Calculated properties

crystal	system	functional	remark	¹¹B quadrupolar coupling constant CQ [MHz]	EFG asymmetry parameter η	net unpaired spin inside the atomic Voronoi polyhedron [electrons]	net s-electron spin within the atom's projector augmented-wave sphere [electrons]	site-projected net spin of p character (PAW sphere) [electrons]
zinc-blende BN	H in an interstitial position complexed with H in an interstitial position, charge +1, spin 1/2, about C3v symmetry, nucleus: B with 2 H at 1.31 to 1.42 Å and 3 N at 1.50 to 1.51 Å, 1.31 Å from the atom with the most spin	HSE06	this charge is never the stable one	1.89	0.00	0.142	0.015	0.169